At the PBE0 level, the S-Al pair (SO–AlHf) in monoclinic hafnium oxide (remark: a level of Al_Hf–S_O may be missing) shows a complex binding energy ((Al$_\text{Hf}$-S$_\text{O}$)$^{•••}$ formed from Al$_\text{Hf}$′ + S$_\text{O}^{••••}$, positive if bound) of 4.08 eV and a complex binding energy ((Al$_\text{Hf}$-S$_\text{O}$)′ formed from Al$_\text{Hf}$′ + S$_\text{O}^{×}$, positive if bound) of 1.47 eV.
According to DFT-r2SCAN, the (101) surface of DyCoSn (Pnma) (ending in DySn over Dy) (remark: 4f moments left out) has a Co magnetic moment (topmost sites, within atomic spheres) of 1.64 Bohr magnetons.
At the DFT-HSE06 level, pre-perovskite lead titanate(001) surface (No. 87) (outermost layer a half-occupied layer of PbTiO$_3$, subsurface PbTiO$_3$, from the bulk band edges) shows an electron affinity (EA) of 2.9 eV.
According to r2SCAN with HSE06 band edges, a Li-on-Sr substitution (Li$_\text{Sr}$) in SrVO$_2$(SeO$_3$)F (No. 61) (in the growth that favours it most) (remark: further charges may be stable) has a charge-state +1 formation energy (E$_F$ at the VB maximum) of 0.93 eV and a charge-state -1 formation energy (E$_F$ at the VB maximum) of 3.42 eV.
According to r2SCAN+rVV10, the (100) surface of AgNO2 (Imm2) (ending in AgNO2 over AgNO2) has a theoretical band gap at the surface of 1.35 eV.
At the r2SCAN with HSE06 band edges level, a Mn-on-Sc substitution (MnSc) in ScWN$_3$ (No. 161) shows a (+1/−1) transition level above the valence band of 1.66 eV and a (+1/−1) transition level below the conduction band of 0.78 eV.
According to r2SCAN with HSE06 band edges, an O-on-Sb substitution (OSb) in ordered GaSb$_{0.5}$P$_{0.5}$ (No. 122) (remark: further charges may be stable) has a luminescence band width at room temperature for capture of an electron by the defect with charge +1 of 0.27 eV.
According to DFT-HSE06, BaHf$_2$O$_5$(100) surface (No. 12) (outermost layer O, subsurface BaO, from the bulk band edges) has an ionization potential of 7.4 eV.
At the r2SCAN with HSE06 band edges level, N on Se's site in MgZn3Se4 (P-43m) (remark: further charges may be stable) shows a number of unpaired electrons in the 0 charge state of 1 and a number of unpaired electrons in the -1 charge state of 0.00.
According to DFT-r2SCAN, the (010) surface of SnSiO3 (P2/c) (ending in Sn2O2 (out of Sn2O6) over 4 O (out of Sn2O6) and 2 Si) has an outward displacement of the outermost Sn atoms relative to the slab centre of 0.05 angstrom and an outward displacement of the outermost O atoms relative to the slab centre of -0.22 angstrom.
At the DFT-r2SCAN level, a neutral Y vacancy defect (VY) in Y$_5$Rh$_2$In$_4$ (No. 55) (site 2a at 0 0 0, Y-rich) shows an unrelaxed E$_{form}$ of 2.16 eV and a total magnetic moment change ΔM of 0.0 Bohr magnetons.
At the HSE06 on a learned potential's paths level, O migration by the vacancy mechanism in brookite TiO2 (Pbca) (charge: -2, path: the easiest) shows a diffusion barrier of 1.36 eV.
At the DFT-r2SCAN level, the (10-11) surface of Ca2Ni3CuSi2 (P3m1) (ending in Si over Ni) shows a work function Φ of 4.2 eV.
According to DFT-r2SCAN, the (0001) surface of rhombohedral NaAsF6 (R-3) (ending in half a plane of Na over 3 F) has a filled surface-state position with respect to the VB maximum of 0.46 eV and a mean of the two principal surface stresses (tension positive) of -0.6 N/m.
According to DFT-r2SCAN, the (100) surface of Ba4SrSn5O15 (P4/mmm) (ending in Sn5O10 over Ba4SrO5, from the bulk band edges) has an electron affinity (EA) of 4.2 eV.
At the r2SCAN+rVV10 with HSE06 band edges level, S vacancy in K3PaSn2S6 (C2/m) (site 4i at 0.26 0 0.71, in the growth that favours it most) (remark: further charges may be stable) shows a charge-state +2 formation energy (E$_F$ at the VB maximum) of 0.63 eV and a charge-state +1 formation energy (E$_F$ at the VB maximum) of 1.41 eV.